Computed values

compound & symmetry & functional & result \\
\hline
Sr₃Fe₂(SeO₃)₆ & R3̄c & r2SCAN+U shifted to the HSE06 gap & ordinary refractive index at 589 nm 1.96; RI at 589 nm (along c) 1.83 \\
NaEuTiNbO₆F & Imma & r2SCAN shifted to the HSE06 gap & refractive index at 589 nm for light polarized along a 2.31; n (E ∥ b, λ = 589 nm) 2.19; RI at 589 nm (along c) 2.21 \\
sodium calcium zinc arsenide Na₂CaZnAs₂ & Pmc2₁ & r2SCAN shifted to the HSE06 gap & refractive index at 589 nm for light polarized along a 3.62; n (E ∥ b, λ = 589 nm) 3.39; RI at 589 nm (along c) 3.47 \\
ThVO₄Br & C2/m & r2SCAN shifted to the HSE06 gap & n (E ∥ b, λ = 589 nm) 2.00; 589 nm refractive index for polarization 3° off the c-axis 2.19; refractive index at 589 nm nearly normal to the bc plane 2.24 \\
rubidium europium bromide RbEu₂Br₅ & I4/mcm & r2SCAN+rVV10 shifted to the HSE06 gap & ordinary refractive index at 589 nm 1.89; RI at 589 nm (along c) 1.82 \\
C₁₂H₁₅BN₂ & P2₁/m & r2SCAN+rVV10 shifted to the HSE06 gap & n (E ∥ b, λ = 589 nm) 1.56; refractive index at 589 nm nearly normal to the bc plane 1.90; 589 nm refractive index for polarization 4° off the c-axis 1.92 \\
PrTbO₂Br₂ & P4mm & r2SCAN+rVV10 shifted to the HSE06 gap & ordinary refractive index at 589 nm 2.11; RI at 589 nm (along c) 2.03 \\
calcium tin fluoride CaSnF₄ & P4/mmm & r2SCAN shifted to the HSE06 gap & ordinary refractive index at 589 nm 1.77; RI at 589 nm (along c) 1.75 \\
Cs₂Ca(TeO₃)₂ & R3̄m & r2SCAN shifted to the HSE06 gap & ordinary refractive index at 589 nm 1.90; RI at 589 nm (along c) 1.76 \\
double perovskite La₂CoTiO₆ & - & r2SCAN+U shifted to the HSE06 gap & index of refraction at 589 nm almost perpendicular to the ab-plane 2.26; n (E ∥ b, λ = 589 nm) 2.28; refractive index n at 5° from [100] (λ = 589 nm) 2.28 \\
gallium hafnium bromide Ga₂HfBr₆ & P3̄1m & r2SCAN+rVV10 shifted to the HSE06 gap & ordinary refractive index at 589 nm 2.45; RI at 589 nm (along c) 2.10 \\
rubidium metavanadate & Pbcm & r2SCAN shifted to the HSE06 gap & refractive index at 589 nm for light polarized along a 1.93; n (E ∥ b, λ = 589 nm) 1.93; RI at 589 nm (along c) 1.79 \\
TlCu(SO₄)₂ & P3̄ & r2SCAN shifted to the HSE06 gap & ordinary refractive index at 589 nm 1.55; RI at 589 nm (along c) 1.16 \\
C₂₂H₃₂CdN₁₂O₁₀ & P1̄ & r2SCAN+rVV10 shifted to the HSE06 gap & 589 nm refractive index for polarization 28° off the c-axis 1.50; refractive index n at 45° from [100] (λ = 589 nm) 1.88; refractive index at 589 nm in another direction 45° from the a axis 1.97 \\
C₆H₁₀N₂O₄ & Ibam & r2SCAN+rVV10 shifted to the HSE06 gap & refractive index at 589 nm for light polarized along a 2.41; n (E ∥ b, λ = 589 nm) 2.08; RI at 589 nm (along c) 1.88 \\
potassium lithium oxide KLiO & Pnma & r2SCAN shifted to the HSE06 gap & refractive index at 589 nm for light polarized along a 1.66; n (E ∥ b, λ = 589 nm) 1.62; RI at 589 nm (along c) 1.74 \\